Crystal & Symmetry & System & Functional & Remark & Result \\
\hline
uncovered (111) face of CoSi$_2$ with a terminal silicon–cobalt–silicon trilayer & - & F atom (in CF2; bonded to C; one of 2 alike) of reacted CF3 (split into CF2 (on Co and Si) and F (on Si)), surface coverage 0.91 nm⁻² & PBEsol ΔSCF on r2SCAN+rVV10 geometries & not checked against measurements; other products may be lower & F 1s BE shift (after adding the work function of the surface without adsorbates, reference: F attached to H in HF vapor) -3.41 eV \\
non-crystalline HfO$_2$ carrying 6.7 OH per nm² of surface & - & F atom (in C5HF6O2; bonded to C; one of 6 alike) of reacted hexafluoroacetylacetone (enol) (split into C5HF6O2 (on Hf) and H (on O)), surface coverage 0.84 nm⁻² & r2SCAN ΔSCF on r2SCAN+rVV10 geometries & not checked against measurements; one small patch, and a learned potential made the glass; other products may be lower & F 1s XPS chemical shift from F in the 1.34 Å F–C bond of gas-phase hexafluoroacetylacetone (Hhfac) -1.90 eV; initial-state part of the F 1s shift (relative to F bonded to C in gaseous Hhfac, 1.34 Å from its heavy neighbour) -0.83 eV; final-state (screening) part of the F 1s shift (relative to F bonded to C in gaseous Hhfac, 1.34 Å from its heavy neighbour) -1.07 eV \\
clean AlN(10-10) surface & - & F atom (bonded to Si, and to Al of the surface; one of 2 alike) of intact adsorbed SiF4, surface coverage 1.08 nm⁻² & HSE06 ΔSCF on r2SCAN+rVV10 geometries & not checked against measurements; at best metastable, as a reacted form is lower; less sure, as electrons probably drifted into a level that the hole pulls down & F 1s BE shift (reference: F attached to Si in SiF$_4$ vapor) -0.04 eV \\
pristine copper (111) substrate & - & F atom (bonded to 3 Cu of the surface; one of 3 alike) of reacted BrF3 (split into Br (on Cu) and 3 × F (on Cu)), surface coverage 1.14 nm⁻² & PBEsol ΔSCF on r2SCAN+rVV10 geometries & not checked against measurements; other products may be lower & ΔE$_B$(F 1s) vs. the mean for inequivalent Br-bound F in BrF$_3$(g) after adding the work function Φ of the adsorbate-free surface -4.55 eV \\
zinc-blende SiGe & - & defect pair of the F interstitial and P incorporated on the Ge sublattice, an ordered alloy, charge 0, atom: F with 1 Si at 1.77 Å, part of the defect & PBEsol ΔSCF on r2SCAN geometries & such values missed their lab check, which had only other elements; one k-point can split like atoms by about 0.3 eV & F 1s core-level shift with respect to the fluorine interstitial in the -1 charge state 0.74 eV \\
clean (0001) face of Al$_2$O$_3$ in the alpha phase & - & F atom (bonded to C; one of 4 alike) of intact adsorbed hexafluoroacetylacetone (enol), surface coverage 0.73 nm⁻² & HSE06 ΔSCF on r2SCAN+rVV10 geometries & not checked against measurements; at best metastable, as a reacted form is lower; a bond of the surface opens & F 1s XPS chemical shift from F in the 1.34 Å F–C bond of gas-phase hexafluoroacetylacetone (Hhfac) -0.49 eV \\
cubic CaF$_2$ & - & defect pair of the H interstitial and the H interstitial, charge 0, atom: F with 4 Ca at 2.33 to 2.39 Å, 2.0 Å from the defect & HSE06 ΔSCF on r2SCAN geometries & such values missed their lab check, which had only other elements & F 1s XPS chemical shift relative to the defect-free host -0.02 eV \\
bare NiAl(110) & - & F atom (bonded to W, and to Al of the surface; F-W 2.07 Å, F-surface Al 1.86 Å; one of 2 alike) of intact adsorbed WF6, coverage 1.08 per nm² & RPBE ΔSCF on r2SCAN+rVV10 geometries & not checked against measurements; partly dissociated, with a bond stretched by over 18%; may be in another magnetic state; at best metastable, as a reacted form is lower & F 1s BE shift (after adding the work function of the surface without adsorbates, reference: F attached to W in WF$_6$ vapor) -3.40 eV \\
non-crystalline SiO$_2$ carrying 4.1 OH per nm² of surface & - & F atom (bonded to Ta; F-Ta 1.84 Å) of intact adsorbed TaF5, surface coverage 0.69 nm⁻² & r2SCAN ΔSCF on r2SCAN+rVV10 geometries & not checked against measurements; one small patch, and a learned potential made the glass; the surface is metastable, as it has a lower form & shift in fluorine 1s binding energy from that of fluorine bonded to tantalum at a distance of 1.84 Å in TaF$_5$ vapour -1.38 eV; initial-state part of the F 1s shift (relative to F bonded to Ta in gaseous TaF5, 1.84 Å from its heavy neighbour) -0.64 eV; final-state (screening) part of the F 1s shift (relative to F bonded to Ta in gaseous TaF5, 1.84 Å from its heavy neighbour) -0.74 eV \\
non-crystalline InGaZnO$_4$ carrying 6.9 OH per nm² of surface & - & F atom (bonded to Ga of the surface; accepting an H bond from O) of reacted NF3 (split into FNO (with O from the slab, with no bond to the surface), F (on Ga and Zn) and F (on Ga)), surface coverage 0.86 nm⁻² & PBEsol ΔSCF on r2SCAN+rVV10 geometries & not checked against measurements; one small patch, and a learned potential made the glass; the surface is metastable, as it has a lower form; other products may be lower & F 1s BE shift (reference: F attached to N in NF$_3$ vapor) -5.64 eV \\
bare C54-TiSi2(001) & - & F atom (in F4W; bonded to W; one of 2 alike) of reacted WF6 (split into F4W (on Si and Ti), F (on Si and Ti) and F (on Ti)), coverage 0.64 per nm² & PBEsol ΔSCF on r2SCAN+rVV10 geometries & not checked against measurements; the thin slab distorts; the surface is metastable, as it has a lower form; other products may be lower & F 1s BE shift (after adding the work function of the surface without adsorbates, reference: F attached to W in WF$_6$ vapor) -4.90 eV \\
bare Al(111) & - & F atom (in F5W; bonded to W; one of 3 alike) of reacted WF6 (split into F5W (on Al) and F (on Al)), coverage 0.91 per nm² & PBEsol ΔSCF on r2SCAN+rVV10 geometries & not checked against measurements; other products may be lower & F 1s BE shift (after adding the work function of the surface without adsorbates, reference: F attached to W in WF$_6$ vapor) -4.86 eV \\
bare β-Si$_3$N$_4$ (0001) surface & - & F atom (bonded to Si of the surface; one of 2 alike) of reacted WF6 (split into F4W (on N and Si) and 2 × F (on Si)), surface coverage 0.67 nm⁻² & HSE06 ΔSCF on r2SCAN+rVV10 geometries & not checked against measurements; the surface is metastable, as it has a lower form; other products may be lower & F 1s BE shift (reference: F attached to W in WF$_6$ vapor) -1.83 eV \\
diamond-cubic Ge & No. 227 & defect pair of the F interstitial and a substitutional Si atom, at the measured lattice, charge +1, atom: F with 1 Si at 1.69 Å and 1 Ge at 1.99 Å, part of the defect & r2SCAN ΔSCF & such values missed their lab check, which had only other elements; one k-point can split like atoms by about 0.3 eV & F 1s core-level shift with respect to the fluorine interstitial in the -1 charge state 4.85 eV; initial-state component of the F 1s XPS chemical shift, referenced to the fluorine interstitial in the -1 charge state 4.12 eV; final-state component of the F 1s CLS (vs. F_i with q = -1) 0.73 eV \\
pristine rhodium (111) substrate & - & F atom (bonded to Ta; one of 3 alike) of intact adsorbed TaF5, surface coverage 1.01 nm⁻² & r2SCAN ΔSCF on r2SCAN+rVV10 geometries & not checked against measurements & shift in fluorine 1s binding energy, referred to the vacuum level by adding the adsorbate-free surface's work function, from that of Ta-bonded F lying 1.88 Å from its heavy neighbor in TaF$_5$ vapor -3.05 eV; initial-state part of the F 1s shift (relative to F bonded to Ta in gaseous TaF5, 1.88 Å from its heavy neighbour, after adding the adsorbate-free surface's work function) -0.44 eV; final-state (screening) part of the F 1s shift (relative to F bonded to Ta in gaseous TaF5, 1.88 Å from its heavy neighbour, after adding the adsorbate-free surface's work function) -2.61 eV \\
bare Ru(0001) & - & F atom (bonded to Mo, and to Ru of the surface; F-Mo 2.10 Å, F-surface Ru 2.19 Å; one of 2 alike) of intact adsorbed MoF6, coverage 0.99 per nm² & r2SCAN ΔSCF on r2SCAN+rVV10 geometries & not checked against measurements; at best metastable, as a reacted form is lower & F 1s BE shift (after adding the work function of the surface without adsorbates, reference: F attached to Mo in MoF$_6$ vapor) -4.86 eV; ΔBE_initial(F 1s) vs. F bonded to Mo in MoF$_6$(g), with Φ of the adsorbate-free surface added -2.07 eV; screening term in ΔE$_B$(F 1s) relative to Mo-bound F in MoF$_6$(g), with the adsorbate-free work function φ added to the Fermi-referenced E$_B$ -2.79 eV \\